DFT (r2SCAN) run on LiCu2VS4 in P-42m finished: elastic shear modulus = 15 GPa, E = 39 GPa
r2SCAN+DMFT at 600 K with no U on the anions, paramagnetic run on Sc2TiN3 in Immm, double counting: following, bands: r2scan, kelvin: 600, wavelength: 633 finished: energy of the lowest-lying plasmon mode within DMFT (polarisation-averaged or polarised along the best-conducting direction) = 1.83 eV
r2SCAN+rVV10 run on Al3Sb4 in R3m finished: formation energy = -0.17 eV/atom
r2SCAN+rVV10 run on CdIn₅O₈ in F4̄3m finished: theoretical density = 6.95 g/cm^3, decomposition energy ΔE_d (compound minus competing phases) = 56 meV atom⁻¹, cohesion energy = 4.41 eV/atom, density of states at the Fermi energy = 0.08 per eV per atom
r2SCAN+rVV10 run on YWB4 in Cmmm, (131) surface finished: specific surface energy = 2.74 J/m^2
the Boltzmann equation for a metal (on r2SCAN's electron-phonon coupling, with PBEsol's spin-orbit correction) run on Th4C3N in R-3m, spin-orbit: if heavy finished: phonon-limited electrical resistivity at 300 K = 65.02 μΩ·cm, lowest principal value of ρ_e-ph at 300 K from r2SCAN with any correction for spin-orbit interaction = 54.43 μΩ·cm, ρ_max/ρ_min over directions (r2SCAN, SOC-corrected where applicable) = 1.96, electron MFP at 300 K = 4.5 nm, electron Drude lifetime τ_D at T = 300 K from r2SCAN, with spin–orbit correction if any = 7.5 fs, r2SCAN resistivity of a square wire of width 8 nm at 300 K, including any spin-orbit correction = 80.9 μΩ·cm
vdW-DF3-opt2 run on Sn₃TeS₆ in C2 finished: theoretical density = 4.38 g/cm^3, decomposition energy ΔE_d (compound minus competing phases) = 36 meV atom⁻¹
hybrid DFT (HSE06) run on SrZn2TiTaN5 in Cc finished: formation energy = -0.86 eV/atom
DFT (r2SCAN) run on HfGeBr₆ in R3 finished: formation energy = -1.24 eV/atom
r2SCAN+rVV10 run on AgGa3 in Pmm2, (101) surface finished: specific surface energy = 0.77 J/m^2
GW (G₀W₀@r2SCAN) run on CsBaP in P4/nmm finished: computed band-gap energy = 2.02 eV
r2SCAN+rVV10 run on ThBiSb in Pnma finished: formation energy = -0.79 eV/atom
r2SCAN+rVV10 run on Hg₂AuAlTe₄ in I4̄2m finished: formation energy = -0.23 eV/atom
r2SCAN+U run on UWO₆ in P2₁ finished: volume = 15.8 A^3/atom
r2SCAN+U run on vanadium monoxide in C2/m finished: total magnetic moment per atom = 0.00 μB/atom
r2SCAN+D4 run on TiSe5 in P21/m finished: volume = 28.7 A^3/atom